compound; functional; remark; segregation energy relative to the same defect in bulk RuAl (negative = favourable) [eV]
diffusion of the interstitial O along the Σ5 (210)[001] symmetric tilt grain boundary in CsCl-type RuAl; RPBE; not checked against measurements; -0.88